First-principles data

Within rev-vdW-DF2, the band of the rock of CH3 bonded to Si (mixed with the antisymmetric Si-C stretch of CH3 bonded to Si; the 2nd highest in wavenumber of 3 such; 2 modes per cell) at the reacting site after the step N-H* + SiMe3(NMe2) → N-SiMe3* + HNMe2 on dimerized Si(100)-(2×1) slab with one Si–NH$_{2}$ and one Si–H bond per dimer (all Si–NH$_{2}$ on the same side of the row) (1.2 nm² cell) (remark: the product may have lower forms) is found to have a harmonic wavenumber (intensity-weighted mean) of 743 cm-1.
Within LAK on r2SCAN geometries, an O atom (bonded to 1 In and 3 Ga; 2.87 Å from the defect) at an O vacancy (charge 0; the missing O was bonded to 2 In and 2 Ga; nearest metals In at 2.0 Å, Ga at 2.0 Å, Ga at 2.4 Å, In at 2.9 Å and In at 3.4 Å) in amorphous In-Ga-O with In:Ga = 1:1 (remark: such values missed their lab check; a learned potential made the glass) is found to have a quadrupole coupling C_Q of ¹⁷O of 2.21 MHz.
A Mn-for-Hf substitution in hafnon (hafnium orthosilicate) (charge -2, spin 5/2, about D2d symmetry, nucleus: O with 1 Si at 1.60 Å, 1 Hf at 2.15 Å and 1 Mn at 2.17 Å, 2.17 Å from the atom with the most spin, mean of 4 alike) was studied in DFT-HSE06, where its principal ¹⁷O hyperfine value (smallest in size) equals -7.17 MHz, its principal ¹⁷O hyperfine value (middle in size) equals -7.48 MHz, its principal ¹⁷O hyperfine value (largest in size) equals -10.7 MHz and its core-polarization part of the isotropic ¹⁷O hyperfine coupling equals 0.36 MHz.
an O vacancy in amorphous In-W oxide (In:W = 5:1) was studied in DFT-HSE06 (remark: a learned potential made the glass; not checked against measurements), where its standard deviation over sites of the lowest single-hop barrier (charge +2, the vacancy moves) equals 0.40 eV.
Within r2SCAN+rVV10 on r2SCAN geometries, one impact of a neutral 25 eV Ar atom on clean TiN(100) (incident along the normal, on a line that passes 0.63 Å from N at the top and 1.49 Å from Ti 0.2 Å below the top, slab at 0 K, at the moment of the greatest force on the projectile) (remark: not checked against measurements; one trajectory, not a mean) is found to have a potential energy (relative to the slab at rest and the projectile far away) of 14.52 eV.
the Al_Cu substitutional defect at the Σ5(210)[001] STGB in fcc Cu (one Al atom per 0.14 nm² of boundary, pulled along its normal at 0 K with the lateral lattice held, 30-site bicrystal 3.6 Å across at its narrowest with boundaries 12 Å apart) was studied in DFT-r2SCAN, where its mean lateral stress (at the highest normal stress, tension positive) equals 14.0 GPa and its shear stress on the boundary plane (at the highest normal stress) equals 0.0 GPa.
the gas-phase oxidative addition RhCl(CO)2 + HF → RhHClF(CO)2 was studied in transition-state theory with Eckart tunneling on CCSD(T)//ωB97X-D3(BJ) (remark: the same calculation in ωB97M-V missed its lab check on rates; may be far slower at low pressure; its basis overbinds saddles with such heavy atoms, so the barrier is probably too low), where its log10 of the rate constant in cm³ molecule⁻¹ s⁻¹ (100 °C, high-pressure limit) equals -22.1, its log10 of the rate constant in cm³ molecule⁻¹ s⁻¹ (200 °C, high-pressure limit) equals -20.1, its log10 of the rate constant in cm³ molecule⁻¹ s⁻¹ (300 °C, high-pressure limit) equals -18.8 and its log10 of the rate constant in cm³ molecule⁻¹ s⁻¹ (400 °C, high-pressure limit) equals -17.9.
The band of the bend of OH bonded to Si (mixed with the Si-O stretch of OH bonded to Si; the higher in wavenumber of 2 such; one mode per cell) at the reacting site after the step O-H* + HfCl4 → O-HfCl3* + HCl on (101) surface of α-cristobalite SiO$_{2}$ with 4.9 Q³ silanols/nm² (1.6 nm² cell) was studied in DFT-PBEsol (remark: such values missed their lab check in r2SCAN+rVV10; the product may have lower forms), where its harmonic wavenumber equals 906 cm-1.
A Se-for-O substitution in β-gallia (charge +3, spin 1/2, on the O site with 3 Ga at a mean 1.91 Å, about C1 symmetry, nucleus: Se with 1 O at 1.78 Å and 3 Ga at 2.51 to 2.89 Å, part of the defect and with the most spin) was studied in DFT-HSE06 (remark: this charge is never the stable one), where its net spin on the atom (in its Voronoi cell) equals 0.583 electrons, its net s spin on the atom (in its PAW sphere) equals 0.010 electrons, its net p spin on the atom (in its PAW sphere) equals 0.418 electrons and its net d spin on the atom (in its PAW sphere) equals 0.004 electrons.
Within DFT-r2SCAN, an O atom (bonded to 1 In, 1 Ga and 1 Zn; 3.63 Å from the defect) at an O vacancy with one H 3.9 Å away (charge -1; as H on metal; the missing O was bonded to 1 In and 2 Ga; the metals nearest to the vacant site are In at 1.4 Å, Ga at 1.7 Å, Zn at 2.2 Å, Ga at 2.8 Å and Zn at 3.6 Å) in a-InGaZnO (In:Ga:Zn = 1:2:1) (remark: such values missed their lab check; a learned potential made the glass; metals trap two of the electrons, and in HSE06 such forms are almost never as stable as charge +1) is found to have a quadrupole coupling C_Q of ¹⁷O of 5.14 MHz and a field-gradient asymmetry η of 0.24.
Within HSE06 on r2SCAN+rVV10 geometries, monoclinic (P21/c) Hf0.5Zr0.5O2 with N on 3.12% of the anion sites and compensating vacancies on 1.56% of the O sites (clamped to the polar phase's (111) plane at -2% biaxial strain, in its own lowest orientation, one quasi-random Hf16Zr16O61N2 cell) (remark: not checked against measurements; the monoclinic phase is strongly distorted) is found to have a highest filled level relative to the polar Pca21 film's (aligned at the anions) of 0.10 eV and a lowest empty level relative to the polar Pca21 film's (aligned at the anions) of 0.24 eV.
Within HSE06 ΔSCF on r2SCAN geometries, a Zn atom (neighbours O at 1.93, 2.02, 2.04 and 2.25 Å; H at 1.82 Å; nearest metal In at 2.80 Å; 1.82 Å from the defect) at an O vacancy with one H 2.2 Å away (charge -1; as H on metal; the missing O was bonded to 1 In, 1 Ga and 2 Zn; the metals nearest to the vacant site are Ga at 1.7 Å, Zn at 1.8 Å, Zn at 2.3 Å, In at 2.4 Å and Zn at 2.9 Å) in a-InGaZnO$_{4}$ model prepared by cooling at 3 K/ps (remark: not checked against measurements; a learned potential made the glass; metals trap two of the electrons, and in HSE06 such forms are almost never as stable as charge +1; without the cell's charged background, about 0.2 eV higher per unit of positive charge) is found to have a core-level Zn 2p binding-energy shift (relative to its element's mean in the defect-free film) of -0.08 eV.